Computed values

Ga₂MnO₄ (space group Fd3̄m, no. 227) | DFT (r2SCAN) (remark: not the ground state) | enthalpy of formation -2.11 eV per atom
PtSc₆S₂ (space group P6̄2m, no. 189) | MS0 | enthalpy of formation -1.03 eV per atom
W₂Ta₂S₇Se (space group Cm, no. 8), atomically thin sheet, 1-layer-thick film | MS1 (remark: doubtful: it includes the strain energy of another functional's geometry) | enthalpy of formation -0.85 eV per atom
Bi₂MgBa₂ (space group Ibam, no. 72) | PET-OMat-S (machine-learned potential) | enthalpy of formation -0.79 eV per atom
NiPt₆Co₂ (space group Fmmm, no. 69) | MACE-MPA-0 (machine-learned potential) | enthalpy of formation -0.09 eV per atom
CaRuIrSi2 (space group I-4m2) | hybrid DFT (HSE06) (remark: doubtful: it includes the strain energy of another functional's geometry) | enthalpy of formation -0.97 eV per atom
CoAg3Cu2 (space group C2/m) | hybrid DFT (HSE06) (remark: doubtful: it includes the strain energy of another functional's geometry) | enthalpy of formation 0.09 eV per atom
Pb₃MgTeS₂Se (space group P1, no. 1) | DFT (r2SCAN) (remark: doubtful: it includes the strain energy of another functional's geometry) | enthalpy of formation -0.76 eV per atom
Al₂MgB₆ (space group P6/mmm, no. 191) | r²SCAN+D4 (remark: doubtful: it includes the strain energy of another functional's geometry) | enthalpy of formation -0.16 eV per atom
Hf4AuZnN2 (space group P-6m2) | BEEF-vdW (remark: doubtful: it includes the strain energy of another functional's geometry) | enthalpy of formation -0.97 eV per atom
Sn₄AgSb₅ (space group I4/mmm, no. 139) | DFT (PBEsol) | enthalpy of formation 0.02 eV per atom
PtPdFe₄B₄ (space group P4/m, no. 83) | hybrid DFT (HSE06) | enthalpy of formation -0.11 eV per atom